When TiNbSe4 (titanium niobium selenide) [P2/m, #10] ((001) in-plane biaxial strain of +1%) is calculated with r²SCAN+D3(BJ), the longest distance from Ti to its first shell of neighbours is 2.571 Å and the strain normal to the (001) plane is -0.544 %.
When YCuOS [P4/nmm, #129] is calculated with DFT-LDA, the theoretical band gap is 1.71 eV.
We ran SOGGA on ordered Sn0.5Si0.125Ge0.375 [Cm, #8] (ε_[001] = +1%, uniaxial) and found that its energy relative to the unstrained cell is 0.553 meV/atom and its uniaxial stress, positive in tension is 0.769 GPa.
We ran HSEsol on NbCuCo4 intermetallic [F-43m, #216] and found that its net magnetic moment is 1.06 μB/atom.